According to r2SCAN+rVV10, the reaction [C4H12NSi]* + CoCp(CO)2 → [C4H12NSi]Co(C5H5)(CO)* + CO (CoCp(CO)2 = dicarbonyl(cyclopentadienyl)cobalt) at a full inhibitor layer of bis(dimethylamino)dimethylsilane (bound by SiMe2(NMe2)2 + H* → SiC4H12N* + C2H7N; 0.7 per nm²) on methylated a-SiO<sub>2</sub> slab modeling SiOCH, bearing 2.8 Si-CH<sub>3</sub> groups and 1.4 OH groups per nm² (1.45 nm² of surface per supercell) (remark: one patch of a glass that a learned potential made; the slab may have a lower form) has a Co–N distance between the reacting atoms in the transition state of 2.13 Å and a Co–C distance between the reacting atoms in the transition state of 2.30 Å.
At the r2SCAN on HSE06 geometries level, a nearest-neighbor C<sub>N</sub>–C<sub>Si</sub> pair in β-N<sub>4</sub>Si<sub>3</sub> (charge 0, spin 1/2, on the N site with 3 Si at a mean 1.73 Å, about Cs symmetry, nucleus: C with 1 C at 1.55 Å and 2 Si at 1.86 Å, part of the defect and with the most spin) (remark: in a test radical the isotropic part was over 25% off the all-electron value) shows an isotropic ¹³C hyperfine coupling constant of 140 MHz and a b(¹³C) (where A∥ = a + 2b) of 71.8 MHz.
At the B2GP-PLYP-D3(BJ)//ωB97X-D3(BJ) level, gaseous NiCl2(NCMe) (name: (acetonitrile)dichloronickel) (remark: the singlet is spin-contaminated, so the true gap is probably about twice this) shows an electronic energy difference (singlet minus triplet) of 0.63 eV.
According to PBE0-D3(BJ)//ωB97X-D3(BJ), the gas-phase dissociative ionization e⁻ + P(CF3)3 → P(CF3)2⁺ (rearranged) + CF3 + 2 e⁻ (remark: not checked against measurements) has a thermochemical threshold at 0 K of 11.34 eV.
According to r2SCAN+rVV10, tetragonal ZrO<sub>2</sub> in P42/nmc with Y at 12.5% and Ce at 6.25% of the cation sites and O vacancies at 3.12% of the O sites for charge neutrality (fully relaxed, single Zr<sub>26</sub>Y<sub>4</sub>Ce<sub>2</sub>O<sub>62</sub> SQS) (remark: not checked against measurements; the tetragonal cell is distorted, and is tetragonal only on average) has an arithmetic mean of the Voigt and Reuss bulk moduli of 188 GPa and a G<sub>H</sub> of 73 GPa.
According to r²SCAN, Mo at the Ru/TiN coincidence phase boundary, (0001) plane of Ru against the Ti-terminated (111) plane of TiN (area per solute 1.01 nm², supercell with 16:13 surface cells, rotation angle 13.9°, in-plane strains in TiN of 0.3% and 0.3%) (remark: not checked against measurements; an idealized interface, with no sites tried inside the TiN; the conductor would break within itself first) has an E<sub>seg</sub>,FS (solute, bulk Ru substitutional site to TiN fracture surface, negative if bound) of 2.14 eV.
At the rev-vdW-DF2 level, HfBr<sub>4</sub> on unpassivated RuO<sub>2</sub>(110) (coverage 0.85 per nm², reacted: split into HfBr3 (on O and Ru) and Br (on Ru), 1 Br-Hf bond opened) (remark: the same calculation in r2SCAN+rVV10 missed its lab check; other products may be lower) shows an E<sub>ads</sub> for reactive adsorption from the gas phase (negative if exothermic) of -4.38 eV.
At the PBE0-D3(BJ) on r2SCAN+rVV10 geometries level, the reaction Si-O + HBr → Si-Br + H-O of one molecule with one Si-O bond in non-crystalline Si<sub>2</sub>N<sub>2</sub>O (3-bond average, typical sites) (remark: the same calculation in r2SCAN+rVV10 missed its lab check on reaction energies; a learned potential made the glass; many such bonds gave no path; at some sites the attacked bond doesn't fully break) shows a net reaction energy E<sub>rxn</sub> (reference: molecule in vacuum and empty glass matrix, negative values favorable) of 1.69 eV.
At the r2SCAN+rVV10 level, Mo-site Zr paired with a neighbouring Te vacancy in free-standing ML 2H-MoTe<sub>2</sub> shows a ground-state charge for electron chemical potential at midgap of -1 e.
At the ωB97M-V/C-PCM//B3LYP-D4 level, the aqueous cleavage of the W-O bond of WO2(OH)-OWO2OH (a cluster model of WO3) by two HF (3 further explicit waters, etchant at 1 mol/L, its parts already together, a path on which the metal first binds the new group) (remark: this method missed its lab check; in ωB97M-V/SMD it lies below a neighboring minimum, so is no barrier from that side; includes the metal's uptake of water; the metal may hold too few waters; forms with a further bridge, which can be much lower, were left out) shows a free energy of the W–F bond-forming transition state TS1 relative to the isolated reactants at 25 °C of -6.0 kJ mol⁻¹.
According to HSE06 on r2SCAN geometries, a Zn atom (bonded to 4 O; 3.40 Å from the defect) at an O vacancy holding two H (charge 0; as two H on metals; the missing O was bonded to 2 In and 1 Zn; nearest metals In at 2.1 Å, In at 2.5 Å, Zn at 2.5 Å, Zn at 2.6 Å and Zn at 3.7 Å) in amorphous InGaZnO4 of low density (4.75 g/cm³) (remark: such values missed their lab check; a learned potential made the glass) has a ⁶⁷Zn quadrupolar coupling constant C_Q of 14.8 MHz.
According to B2GP-PLYP-D3(BJ)//ωB97X-D3(BJ), the gas-phase dissociative electron attachment e⁻ + GeCl(NMe2) → Ge(NMe2) + Cl⁻ (remark: not checked against measurements) has a thermochemical threshold at 0 K of 0.66 eV.
According to HSE06 on r2SCAN geometries, an In atom (with a share of the trapped electrons; neighbours O at 2.09, 2.31, 2.34, 2.48 and 2.59 Å; nearest metal In at 3.18 Å; 1.75 Å from the defect) at an O vacancy (charge 0; the missing O was bonded to 2 In and 1 Ga; nearest metals In at 1.6 Å, In at 1.8 Å, In at 2.7 Å, Ga at 2.8 Å and Ga at 3.4 Å) in amorphous In-Ga-Zn oxide (In:Ga:Zn = 2:1:1) (remark: such values missed their lab check, which had only other elements; a learned potential made the glass) has a C_Q (e²qQ/h) of ¹¹⁵In of -393 MHz and a quadrupolar asymmetry parameter η<sub>Q</sub> of 0.45.
According to LAK, the yttrium nickel silicide YNi<sub>4</sub>Si (Cmmm, orthorhombic) (geometry optimized at the r²SCAN level, axis convention c < a < b) has a Sharvin conductance per unit area through the (111) plane of 0.652 ×10¹⁵ S/m².
At the ωB97M-V//ωB97X-D3(BJ) level, the gas-phase dissociation Htriaz⁻ → (CH3)2CHNNNH⁻ + iPr (parent molecule: 1,3-diisopropyltriazene) (remark: not checked against measurements; more diffuse functions might bind the anion more; the ion is at best metastable) shows an energy of dissociation at 0 K of 0.78 eV.
At the PBEsol on rescaled r2SCAN geometries level, a substrate-free layer, 0.73 nm thick, parallel to the (11-20) plane of tantalum nitride TaN (P-6m2, hexagonal) (conduction along [1-100] at 300 K, 5 atomic planes thick) (remark: not checked against measurements; functionals differ widely on its moments) shows a ballistic conductance per unit width at E − E<sub>F</sub> = -0.2 eV of 2.14 G₀/nm, a ballistic conductance per unit width at E − E<sub>F</sub> = -0.1 eV of 3.01 G₀/nm, a ballistic conductance per unit width at E − E<sub>F</sub> = +0.1 eV of 1.88 G₀/nm and a ballistic conductance per unit width at E − E<sub>F</sub> = +0.2 eV of 2.82 G₀/nm.
According to BEEF-vdW on rev-vdW-DF2 geometries, an ordered monolayer of the thiol C4H10S (R-SH → RS* + ½ H2, R = butyl) on bare Ru(0001) (3.97 molecules per nm², 1 per cell) (remark: this kind of calculation missed its lab check; such changes were mostly too negative) has an overlayer-induced change in work function ΔW of -1.35 eV.
At the r2SCAN+rVV10 level, the band of the O-H stretch of OH bonded to three Zn (6 modes per cell) on ZnO(0001) (wurtzite, hydroxylated, bridging OH 5.6/nm²) (computational cell 1.1 nm² in area) (remark: such values missed their lab check in r2SCAN+rVV10; the slab has an unscreened polarization field) shows an intensity-weighted ⟨ν̃_harm⟩ of 3799 cm^-1, a fundamental frequency in the Morse oscillator model of 3608 cm^-1 and a harmonic frequency of the deuterated isotopologue (D replacing H) of 2766 cm^-1.
At the HSE level, interstitial H near the interface of amorphous Al2O3 on amorphous InGaZnO4 (4.5 Å into the amorphous InGaZnO4 from interface 1, bonded to 1 O at charge +1, bonded to 1 Ga at charge -1) (remark: one site in one model; a metastable level; the glass itself may hold the carrier; the H stays a proton, with its electrons on the stack's own atoms; this method missed its lab check; includes rebonding) shows an E − E<sub>V</sub> of amorphous InGaZnO<sub>4</sub> for the vertical -1 → 0 transition of 0.08 eV, an E<sub>rel</sub> (q: -1 → 0, after the vertical transition) of 2.13 eV and a 1D configuration coordinate offset ΔQ, charge states 0/-1 of 13.1 amu^½ Å.
At the transition-state theory on ωB97M-V//PBE0-D3(BJ) level, the gas-phase reaction InH2F → InH + HF (remark: not checked against measurements) shows a common logarithm of the unimolecular rate coefficient in the high-pressure limit (s⁻¹), 200 °C of -6.9, a common logarithm of the unimolecular rate coefficient in the high-pressure limit (s⁻¹), 300 °C of -3.4 and a common logarithm of the unimolecular rate coefficient in the high-pressure limit (s⁻¹), 400 °C of -0.8.
At the rev-vdW-DF2//r2SCAN+rVV10 level, MoCl5 adsorbed on a full inhibitor layer of ethanethiol (bound by EtSH → C2H5S* + ½ H2; 6.1 per nm²), less one molecule per cell, on bare W(110) (1.48 nm² cell) (remark: not checked against measurements; the inhibitors move aside, over an unknown barrier) shows a molecular adsorption energy (negative if bound) of -3.82 eV.
According to RPBE ΔSCF on r2SCAN+rVV10 geometries, a C atom (bonded to H and 2 C, and to Ir of the surface) of intact adsorbed (1,3-cyclohexadiene)(methylcyclopentadienyl)iridium on Ir(111) (clean surface) (surface concentration Γ = 0.98 nm⁻²) (remark: not checked against measurements; partly dissociated, with a bond stretched by over 18%) has a core-level C 1s binding-energy shift (relative to C bonded to H, 2 C and Ir in gaseous Ir(MeCp)(chd), 1.42, 1.43 and 2.27 Å from its heavy neighbours, after adding the adsorbate-free surface's work function) of -0.73 eV.
At the GGA-PBEsol level, F at the asymmetric 104° grain boundary (2 -3 5)/(-1 0 -1) in MnP-type NiSi (most stable arrangement found, 3.16 solute atoms per nm²) (remark: not checked against measurements; the solute changed the boundary's structure; may depend on the cell's size) shows a ⟨E<sub>seg</sub>⟩ per solute atom (from its most stable bulk NiSi site, negative if bound) of -3.14 eV.
According to LC-ωPBE-D3(BJ)/SMD//B3LYP-D4, the aqueous cleavage of the Si-C bond of Si(CH3)2(OH)-CH3 (a cluster model of a low-k organosilicate) by water (3 further explicit waters, in pure water, dissociative path) (remark: this method missed its lab check) has a Gibbs energy of activation at 25 °C taken as the largest increase from the reactants or any preceding minimum of 203.8 kJ mol⁻¹ and a log10 of the per-bond transition state theory rate in s⁻¹ at 25 °C in pure H2O of -22.9.
At the optB88-vdW//rev-vdW-DF2 level, the reaction Ru(cyclo[CCHCHCHCH])(Cp)* → Ru(Cp)* + cyclo[CCHCHCHCH]* on Al-terminated RuAl(100) (remark: the same calculation in rev-vdW-DF2 missed its lab check) shows a forward barrier E<sub>a</sub>,fwd, referenced to the adsorbed reactant of 0.63 eV.
At the ωB97M-V//ωB97X-D3(BJ) level, the gas-phase dissociation EtSH → CH2SH + CH3 (parent molecule: ethanethiol) (remark: not checked against measurements) shows a bond cleavage energy at 0 K of 3.55 eV.
At the scalar-relativistic LDA level, the isolated neutral Cd–I diatomic system (pair energy minus the sum of the isolated-atom energies, lowest state found) (remark: not checked against measurements) shows an interaction energy at a separation of 2.4 Å of -1.380 eV and an interaction energy at a separation of 2.6 Å of -1.666 eV.
At the ωB97X-D3(BJ) level, gaseous Ru(EtCp)(dmpd)⁺ (doublet, cation of: (2,4-dimethylpentadienyl)(ethylcyclopentadienyl)ruthenium (DER)) shows a Hirshfeld charge of the ruthenium atom of 0.47 e, a sum of Hirshfeld atomic charges over the ethylcyclopentadienyl ligand of 0.26 e, a Hirshfeld charge on the 2,4-dimethylpentadienyl ligand of 0.27 e, a Hirshfeld spin population on the Ru atom of 0.70, a Hirshfeld spin population on the ethylcyclopentadienyl ligand of 0.11 and a Hirshfeld spin population on the 2,4-dimethylpentadienyl ligand of 0.19.
At the LC-ωPBE-D3(BJ)/SMD//B3LYP-D4 with no outer waters level, the aqueous half-reaction [SbF3(OH)3]⁻ + 2 H⁺ + 2 e⁻ ⇌ [SbF3(OH)]⁻ + 2 H2O (remark: the same calculation in ωB97M-V/SMD missed its lab check; the method's mean absolute error on like measurements is 0.44 V) shows an E⁰ vs. standard hydrogen electrode of 0.49 V.
According to r2SCAN+rVV10, the etch step *HfF4 + HF(g) → *HfF4-F + H (on 1 O) (HF splitting its H-F bond) on amorphous HfO<sub>2</sub> surface with an F coverage of 6.7 nm⁻² (1.19 nm² cell, Hf site starting with 1.96, 2.03 and 2.03 Å bonds to O and 2.16, 2.18, 2.25 and 2.43 Å bonds to F) (remark: one patch of a glass that a learned potential made; one site of one small amorphous model; the saddle covers only a later part of the step; the surface is metastable, as it has a lower form) has a ZPE correction to E<sub>a</sub> (from the adsorbed state) of 0.05 eV and a zero-point energy correction to the transition-state energy, relative to the separated reactants of 0.11 eV.
According to HSE, a normal near-interfacial Si-Si bond (H added) in SiO<sub>2</sub>-on-Si(001) model 2 (Si side of interface 1, d = 1.9 Å) (remark: one site in one model) has a M<sub>tot</sub> (spin) for charge state -1 of 0.00 μ_B, a d(H–Si), shortest bond of the H atom, q = -1 of 1.532 Å and an IAO charge of the H atom, charge state -1 of -0.16 e.
At the scalar-relativistic LDA level, the isolated neutral C–Cl diatomic system (pair energy minus the sum of the isolated-atom energies, lowest state found) (remark: not checked against measurements) shows an interaction energy at a separation of 0.35 Å of 728.5 eV, an interaction energy at a separation of 0.4 Å of 518.3 eV, an interaction energy at a separation of 0.45 Å of 380.3 eV, an interaction energy at a separation of 0.5 Å of 287.6 eV, an interaction energy at a separation of 0.6 Å of 177.2 eV and an interaction energy at a separation of 0.7 Å of 111.9 eV.